Calculations on monoclinic NaIn2WF8 [C2/m, no. 12] with r²SCAN+U yield an effective mass of holes at 3° to the ab-plane normal of 0.49 m0, a hole effective mass at 3° from the a axis of 4.4 m0 and an effective mass of holes in the b direction of 5.0 m0.
Calculations on tetragonal CsMg4P3 [P4/mmm, no. 123] with r²SCAN+rVV10 yield a minimum Mg–P interatomic distance of 2.51 Å and a minimum Cs–P interatomic distance of 3.88 Å.
Calculations on monoclinic Cu3Se2Cl [Cc, no. 9] with r²SCAN yield a maximum ρλ over the transport axes of 24.6 ×10⁻¹⁶ Ω m².
With r²SCAN+rVV10, we obtain for rhombohedral BaLaIr [R-3m, no. 166] a number of electrons in occupied 5p states per Ba atom of 5.9, a barium 5p band centre (filled states only, Fermi level at zero) of -13.84 eV, a number of electrons in occupied 5d states per La atom of 2.1, a lanthanum 5d band centre (filled states only, Fermi level at zero) of -2.20 eV, a number of electrons in occupied 4f states per La atom of 0.2 and a lanthanum 4f band centre (filled states only, Fermi level at zero) of -2.19 eV.
With r²SCAN+rVV10, we obtain for orthorhombic Bi2Sn6Se9 [Cmcm, no. 63] a number of electrons in occupied 6s states per Bi atom of 2.0, a centre of gravity of the occupied Bi 6s states with respect to the top of the valence band of -11.06 eV, a number of electrons in occupied 6p states per Bi atom of 2.4, a number of electrons in occupied 5s states per Sn atom of 1.9, a centre of gravity of the occupied Sn 5s states with respect to the top of the valence band of -6.16 eV and a number of electrons in occupied 5p states per Sn atom of 1.7.
Calculations on orthorhombic SrAgSi2 [Cmcm, no. 63] with r²SCAN yield a Drude plasma energy ħΩ_p of 3.95 eV, a root mean square (RMS) electron velocity on the Fermi surface of 7.26 ×10⁵ m/s, a resistivity–mean free path product (ρλ) of 24.0 ×10⁻¹⁶ Ω m², a lowest plasma frequency ωp of 3.01 eV, a maximum plasma energy ħω_p of 4.35 eV and a resistivity scaling figure of merit ρλ for the best axis of 19.5 ×10⁻¹⁶ Ω m².
With r²SCAN, we obtain for tetragonal W4Mo5 [I4/mmm, no. 139] a N(EF) of 0.45 per eV per atom.
With r²SCAN, we obtain for ZrRh4Zn2Ga [P4/mmm] an electric field gradient Vzz at Zr of 0.95 ×10²¹ V/m², a ηQ(Zr) of 0.00, a magnitude of e²qQ/h at the Zr site of 4.04 MHz, a highest Zr NQR frequency of 1.21 MHz, an electric field gradient Vzz at Rh of -2.41 ×10²¹ V/m² and a ηQ(Rh) of 0.10.
Calculations on Mg3In4Ga [I4/mmm] with r²SCAN yield an electric field gradient Vzz at In of 3.05 ×10²¹ V/m², a ηQ(In) of 0.66, a magnitude of e²qQ/h at the In site of 56.9 MHz, a highest In NQR frequency of 9.14 MHz, an electric field gradient Vzz at Ga of 1.50 ×10²¹ V/m² and a ηQ(Ga) of 0.01.
With r²SCAN+SOC, we obtain for monoclinic Na2H2Te [C2/c, no. 15] an Eg (r2SCAN+SOC) of 3.24 eV.
Calculations on orthorhombic Ag3F [Pmm2, no. 25] with r²SCAN yield an imaginary dielectric function ε2 (interband only) at 3 eV of 6.5 and an imaginary dielectric function ε2 (interband only) at 5 eV of 3.8.
Calculations on trigonal Cs2LiGaCl6 [P-3m1, no. 164] with r²SCAN+rVV10 yield a volume of 26.4 A^3/atom.
With r²SCAN, we obtain for rhombohedral ScMgZn17 [R3m, no. 160] an absorptive part ε2 of the interband dielectric function averaged from 800 to 2500 nm of 75.
With r²SCAN+U, we obtain for orthorhombic CrNbO4 [Pbcn, no. 60] a μ0M of 0.54 T.
Calculations on Ba2CaNpS6 [P21/c] with r²SCAN+rVV10 yield an electric field gradient Vzz at Ba of -4.27 ×10²¹ V/m², a ηQ(Ba) of 0.44, a magnitude of e²qQ/h at the Ba site of 24.4 MHz, a highest Ba NQR frequency of 12.6 MHz, an electric field gradient Vzz at Ca of 0.44 ×10²¹ V/m² and a ηQ(Ca) of 0.54.
Calculations on tetragonal Fe5SiB2 [I4/mcm, no. 140] with r²SCAN (remark: metallic, and in good metals electrons carry most of the heat) yield a Wiedemann–Franz estimate of the electron thermal conductivity in PBEsol at 300 K of 11 W/mK, a bulk modulus divided by modulus of rigidity of 1.62, a longitudinal sound velocity vL of 7.34 km/s, a transverse acoustic velocity of 4.27 km/s, an average elastic wave velocity vm of 4.74 km/s, a Debye temperature of 657 K and a κph,min of 1.9 W/mK.
Calculations on Co2AuZn3 [Cmmm] with r²SCAN (remark: metallic, and in good metals electrons carry most of the heat) yield a bulk modulus divided by modulus of rigidity of 2.63, a longitudinal sound velocity vL of 4.52 km/s, a transverse acoustic velocity of 2.27 km/s, an average elastic wave velocity vm of 2.55 km/s, a Debye temperature of 320 K and a κph,min of 0.90 W/mK.
With r²SCAN, we obtain for Mg2NiPdGe2 [Ibam] a volume-specific absorption cross-section σ_abs/V of a small sphere in H₂O (400–700 nm) of 25 μm²/μm³ and a volume-specific absorption cross-section σ_abs/V of a small sphere in H₂O (700–1350 nm) of 7.2 μm²/μm³.
Calculations on tetragonal InGa6 [P4/nbm, no. 125] with r²SCAN yield a volume-specific absorption cross-section σ_abs/V of a small sphere in H₂O (400–700 nm) of 3.8 μm²/μm³ and a volume-specific absorption cross-section σ_abs/V of a small sphere in H₂O (700–1350 nm) of 1.2 μm²/μm³.
With r²SCAN shifted to the HSE06 gap, we obtain for monoclinic TlBaClF4 [C2/m, no. 12] a long-wavelength index of refraction of 1.54, an ε_inf of 2.37, an index of refraction at 589 nm of 1.56, a Δn(λ → ∞) of 0.127, a birefringence (λ = 589 nm) of 0.142 and an Abbe no. of 34.
With HSE, we obtain for triclinic C16H11BrN2O3 [P-1, no. 2] a theoretical smallest valence-to-conduction band separation at the same k-point of 2.88 eV and a theoretical Eg^SOC of 2.85 eV.
Calculations on tetragonal HfAuZn2 [P4/mmm, no. 123] with r²SCAN yield a density of states at the Fermi level with spin-orbit coupling of 0.59 per eV per atom.
Calculations on RbK3Tl4Cl8 [R-3m] with r²SCAN+SOC yield a valence-band spin splitting of 0.00 meV, an α (VB spin splitting) of 0.00 eV Å, a spin splitting of the conduction band of 0.00 meV and a spin-splitting coefficient α for conduction electrons of 0.00 eV Å.
Calculations on triclinic NpP2BrO8 [P-1, no. 2] with r²SCAN yield an electron mass 9° off the a-axis of 1.7 m0 and a me* at 12° from the (010) plane normal of 5.1 m0.